Simulation summary

According to DFT-r2SCAN, a (11-20)-oriented Tl4(TeO3)3 surface (space group P31, trigonal) (remark: perhaps lowered by a distortion) has a surface energy per unit area of 0.32 J m-2.
At the r2SCAN+rVV10 level, LuCuCdZnTe4 (space group R3m, rhombohedral) shows an atomic volume of 29.0 Å^3/atom.
According to DFT-r2SCAN, TmScO3 (space group R-3) has a crystallographic density Dx of 6.88 g/cm³ and a decomposition energy (negative if stable) of 53 meV atom⁻¹.
According to r2SCAN, with PBEsol+U's ε∞, Ba3Sc2IrO9 (space group Immm, orthorhombic) has a highest zone-centre vibrational frequency including the LO shift of 763 1/cm and a maximum principal refractive index n_max of 2.93.
According to DFT-HSE06, Ba3Lu4O9 (space group R3, rhombohedral) (temperature: 300) has a BTE-calculated κ_latt in the direction of easiest heat flow at 300 K (DFT-HSE06) of 1.55 W/(m·K), an average lattice thermal conductivity without isotope scattering at 300 K from the Boltzmann transport equation using HSE06 of 1.43 W/(m·K), a 4-phonon scattering normalised by total scattering for heat-transporting modes at 300 K (phonon Boltzmann equation, HSE06 hybrid DFT) of 6.6 %, a MFP below which phonons contribute 50% of κ_lat at 300 K (HSE06, BTE) of 5.3 nm, a lattice thermal conductivity along the a axis at 300 K from the Boltzmann transport equation with HSE06 of 1.37 W/(m·K) and a κL along b at 300 K (BTE, HSE06) of 1.37 W/(m·K).
According to r2SCAN+rVV10, Mg4SbBr5 (space group I41/amd, tetragonal) has an atomic volume of 26.4 Å^3/atom.
According to DFT-r2SCAN, a (1 0 0)-oriented CsGe2Br5 surface (space group P1, triclinic) (remark: may be polar) has a surface energy per unit area of 0.11 J m-2.
According to DFT-r2SCAN, ZrSiSe (space group P4/nmm) has a net spin moment of 0.00 μ_B/atom.